- titanium disulphide, two-dimensional crystal: DFT (PBE) average nearest-neighbor distance 2.429 Å, distance between the outermost atomic planes 2.845 Å, unit cell dimension a 3.410 Å, average distance from the S site to its 3 nearest neighbors 2.429 Å
- CrHf2N4Ti (P2/m), biaxially strained by +1.5% in the (100) plane, cell otherwise fixed: PET-OMat-S (machine-learned potential) energy relative to the unstrained structure 8.192 meV per atom, average of the two in-plane principal stresses (tension taken as positive) 8.274 GPa
- rhombohedral aluminum trifluoride, +3% (0001) biaxial strain: DFT (r2SCAN) computed lowest direct band-gap energy E_dir 8.511 eV; vs experimental value: unstrained AlF3 (R-3c): band gap = 11.0 eV (approximate value)
- hcp indium metal: DFT (PBEsol) crystal density 7.403 g cm⁻³, average nearest-neighbor distance 3.272 Å, unit cell dimension a 3.359 Å, c-axis lattice parameter 5.270 Å, average distance from the In site to its 12 nearest neighbors 3.316 Å; vs experimental value: In (A6, I4/mmm): density = 7.31 g/cm³ (298 K)
- ISbW (P-6m2), constrained to the WAsI lattice: rev-vdW-DF2 electronic DOS g(E_F) 0.933 states/eV per atom
- ZrSnSSe3 (P3m1), -1.2% biaxial strain in the (0001) plane: r²SCAN+D3(BJ) computed lowest direct band-gap energy E_dir 1.214 eV
- Al2As2Ga2PSb (Aem2), -3% (010) biaxial strain: DFT (r2SCAN) largest Ga–ligand distance in the first coordination shell 2.561 Å, strain perpendicular to the (010) plane 1.919 %
- GaIn2P3 (P3m1): SevenNet-l3i5 (machine-learned potential) ΔH_f -0.26 eV/atom